Calculated properties

Compound; Symmetry; Method; Result
Na₃CmO₄; Fmmm, orthorhombic; r²SCAN; Cm magnetic moment 4.93 μ_B
CuNiF₄; Cmmm, orthorhombic; r2SCAN+U; "μ_Cu -0.78 μ_B; μ_Ni 1.73 μ_B"
Sc₂S; P6₃/mmc, hexagonal; r²SCAN; μ_Sc 0.32 μ_B
CaZrNi₁₀; Pmmm, orthorhombic; r²SCAN; "μ_Ca -0.04 μ_B; μ_Zr -0.13 μ_B"
NaCu₂NpCl₈; P1̄, triclinic; r2SCAN+rVV10; "μ_Cu -0.36 μ_B; μ_Np 2.85 μ_B"
In₂PaBr₄Cl₂; C2/m, monoclinic; r2SCAN+rVV10; μ_Pa 0.92 μ_B
CoCrGeO6; P42nm; r2SCAN+U; "μ_Co -0.15 μ_B; μ_Cr 1.50 μ_B"
Na3MnCr3Se8; R-3m; r²SCAN; "μ_Mn 3.43 μ_B; μ_Cr 2.93 μ_B"
LaYSb; I4/mmm, tetragonal; r2SCAN+rVV10; "μ_La 0.12 μ_B; μ_Y 0.11 μ_B"
Sr₂CaGeN; P4/mmm, tetragonal; r2SCAN+rVV10; μ_Ge 0.07 μ_B
NbVNi₁₄; P4/mmm, tetragonal; r²SCAN; "μ_Nb -0.08 μ_B; μ_V -0.46 μ_B"
Li2PuPd2P2; R-3m; r²SCAN; "μ_Pu 4.78 μ_B; μ_Pd -0.07 μ_B; μ_P -0.07 μ_B"
TiFe₁₂; I4/mmm, tetragonal; r²SCAN; μ_Ti -1.38 μ_B
Ag₄HfF₁₀; I4/m, tetragonal; r²SCAN; μ_Ag 0.34 μ_B
ThV2O6; C2/m; r2SCAN+U; μ_V 0.81 μ_B
CuCoF₄; Cmmm, orthorhombic; r2SCAN+U; "μ_Cu -0.77 μ_B; μ_Co 2.60 μ_B"
K₂Mn₂CrO₆; C2, monoclinic; r2SCAN+U; μ_Cr 2.40 μ_B
Ni₃RhPt₁₂; P4/mmm, tetragonal; r²SCAN; μ_Rh 0.97 μ_B
RhPd₈Zn₂; C2/m, monoclinic; r²SCAN; μ_Rh 0.55 μ_B
VMn; Pm3̄m, cubic; r²SCAN; "μ_V -1.96 μ_B; μ_Mn 2.62 μ_B"
Hf₂ZrCo; P4/mmm, tetragonal; r²SCAN; "μ_Hf -0.04 μ_B; μ_Co 1.46 μ_B"
Na3CeZr2Te6; C2/m; r2SCAN+rVV10; "μ_Ce 1.11 μ_B; μ_Zr 0.52 μ_B"
NaHg2UCl6; Fm-3m; r2SCAN+U; "μ_U 1.15 μ_B; μ_Cl -0.04 μ_B"
FePt₆Cu; P4/mmm, tetragonal; r²SCAN; μ_Fe 3.55 μ_B
Mn5AuS8; F-43m; r²SCAN; μ_Au -0.16 μ_B
Ag₇CuF₁₂; R3̄, rhombohedral; r²SCAN; μ_Cu 1.10 μ_B
V₅Ru₄Rh; P4/mmm, tetragonal; r²SCAN; μ_Rh 0.39 μ_B
CaLa12In3; P4/mmm; r²SCAN; μ_Ca 0.07 μ_B
PbZnCoF₆; P3̄1c, trigonal; r2SCAN+U; μ_Co 2.65 μ_B
Zr₆CoGe₂; P6̄2m, hexagonal; r²SCAN; μ_Co 0.24 μ_B
Ni₅Pt; P4/mmm, tetragonal; r²SCAN; μ_Pt 0.28 μ_B
Sc6MnZn5; Immm; r²SCAN; μ_Mn 4.05 μ_B